Calculated properties

1. monoclinic C12H6Li2O4 (dilithium naphthalenedicarboxylate) [P2_1/c]: r²SCAN+rVV10 nearest-neighbour bond length d(H–C) 1.08 Å, nearest-neighbour bond length d(C–O) 1.26 Å, closest C–C contact distance 1.37 Å, nearest-neighbour bond length d(Li–O) 1.94 Å
2. tetragonal V2Pd9Te [P4/mmm]: r2SCAN nearest-neighbour bond length d(V–Pd) 2.70 Å, closest Pd–Pd contact distance 2.73 Å, nearest-neighbour bond length d(Pd–Te) 2.77 Å
3. NdSmBr5 [P21/m]: r²SCAN+rVV10 nearest-neighbour bond length d(Sm–Br) 2.91 Å, nearest-neighbour bond length d(Nd–Br) 2.99 Å
4. orthorhombic Ca2Rh3P3 [Pmmn]: r2SCAN closest P–P contact distance 2.25 Å, nearest-neighbour bond length d(Rh–P) 2.26 Å, nearest-neighbour bond length d(Ca–P) 3.00 Å, nearest-neighbour bond length d(Ca–Rh) 3.02 Å
5. tetragonal Sr2CuPtO6 [I4/m]: r²SCAN+U nearest-neighbour bond length d(Cu–O) 1.95 Å, nearest-neighbour bond length d(Pt–O) 1.95 Å, nearest-neighbour bond length d(Sr–O) 2.58 Å
6. orthorhombic Cu3Zn2Al8 [Cmmm]: r2SCAN nearest-neighbour bond length d(Zn–Al) 2.50 Å, nearest-neighbour bond length d(Cu–Al) 2.52 Å
7. tetragonal Y2MgSb4 [P-4m2]: r²SCAN+rVV10 nearest-neighbour bond length d(Mg–Sb) 2.84 Å, closest Sb–Sb contact distance 2.97 Å, nearest-neighbour bond length d(Y–Sb) 3.18 Å
8. BiScSbO6 [P-31c]: r2SCAN nearest-neighbour bond length d(Sb–O) 1.99 Å, nearest-neighbour bond length d(Sc–O) 2.10 Å, nearest-neighbour bond length d(Bi–O) 2.28 Å
9. cubic Cu3MoS4 [P-43m]: r2SCAN nearest-neighbour bond length d(Mo–S) 2.28 Å, nearest-neighbour bond length d(Cu–S) 2.34 Å
10. monoclinic Pd3Pt4Cu [C2/m]: r2SCAN nearest-neighbour bond length d(Pd–Cu) 2.69 Å, closest Pt–Pt contact distance 2.69 Å, nearest-neighbour bond length d(Pd–Pt) 2.71 Å, nearest-neighbour bond length d(Pt–Cu) 2.73 Å
11. monoclinic BaBePuN3 [P2_1/m]: r2SCAN nearest-neighbour bond length d(Be–N) 1.68 Å, nearest-neighbour bond length d(Pu–N) 2.19 Å, nearest-neighbour bond length d(Ba–N) 2.87 Å
12. orthorhombic YZrB4 [Immm]: r2SCAN closest B–B contact distance 1.86 Å, nearest-neighbour bond length d(Y–B) 2.62 Å, nearest-neighbour bond length d(Zr–B) 2.62 Å
13. Sc2Mo4Al3C3 [Cmcm]: r2SCAN nearest-neighbour bond length d(Mo–C) 2.06 Å, nearest-neighbour bond length d(Sc–C) 2.34 Å, closest Al–Al contact distance 2.69 Å
14. PuHSe [P-6m2]: r2SCAN nearest-neighbour bond length d(Pu–H) 2.27 Å, nearest-neighbour bond length d(Pu–Se) 3.02 Å
15. triclinic MoRh4Pt4 [P1]: r2SCAN nearest-neighbour bond length d(Mo–Rh) 2.65 Å, nearest-neighbour bond length d(Rh–Pt) 2.67 Å
16. monoclinic Ba2SrTcO6 [P2_1/c]: r2SCAN nearest-neighbour bond length d(Tc–O) 1.90 Å, nearest-neighbour bond length d(Sr–O) 2.41 Å, nearest-neighbour bond length d(Ba–O) 2.71 Å